* Ba2InLi6 (P-3m1): PET-OMat-S (machine-learned potential) wavenumber of the lowest-lying optical phonon at the Brillouin zone centre (negative if imaginary) 62.31 cm-1
* Al6As3In2N5 (P3m1): PET-OMAD-S (machine-learned potential) wavenumber of the lowest-lying optical phonon at the Brillouin zone centre (negative if imaginary) 18.01 cm-1
* CaRh2Sn7 (I4/mmm): MACE-MPA-0 (machine-learned potential) wavenumber of the lowest-lying optical phonon at the Brillouin zone centre (negative if imaginary) 42.69 cm-1
* B4FeNi7 (Cmm2): PET-OMat-S (machine-learned potential) wavenumber of the lowest-lying optical phonon at the Brillouin zone centre (negative if imaginary) 109.2 cm-1
* Ge6Si5Sn (P3m1): GFN1-xTB (tight binding) wavenumber of the lowest-lying optical phonon at the Brillouin zone centre (negative if imaginary) 30.59 cm-1
* Cu2PbSe2Te (Imm2): PET-MAD-S 1.6 (machine-learned potential) wavenumber of the lowest-lying optical phonon at the Brillouin zone centre (negative if imaginary) 37.35 cm-1
* Co2CuSn4 (C2/m): DFT-PBEsol wavenumber of the lowest-lying optical phonon at the Brillouin zone centre (negative if imaginary) 37.92 cm-1
* NbMnGaC (P-6m2): PET-OMat-S (machine-learned potential) wavenumber of the lowest-lying optical phonon at the Brillouin zone centre (negative if imaginary) 84.50 cm-1